Computed values

## HCOO adsorbed on Ru(0001) precovered with 2,3-dimethylbutadiene at 1.3 molecules per nm², 1.59 nm² cell, dmbd: 2,3-dimethylbutadiene
rev-vdW-DF2 results
net charge of the adsorbed species by Bader analysis: -0.64 e
ΔΦ_ads: -0.08 eV
top harmonic vibrational frequency of the adsorbed species: 2925 cm⁻¹